Calculated properties

Crystal	Case	Functional	Remark	log10 of the site-normalized net reaction rate in s⁻¹ at 250 °C, with competing channels neglected	log10 of the site-normalized net reaction rate in s⁻¹ at 400 °C, with competing channels neglected	log10 of the site-normalized net reaction rate in s⁻¹ at 550 °C, with competing channels neglected
a-SiO2 (4.1 OH/nm²)	reaction [CHO2]* + MoO2Cl2 → Cl* + [CHO2]MoO2Cl at a full inhibitor layer of HCOOH (bound by HCOOH + OH* → CHO2* + H2O; 4.1 per nm²), 1.45 nm² surface unit cell, gas-phase pressure of 10 Pa	transition-state theory on HSE06-D3(BJ)//r2SCAN+rVV10	not checked against measurements; an unconfirmed saddle; one patch of a glass that a learned potential made; the slab has a lower form; with estimated vibrations	-10.9	-8.5	-7.0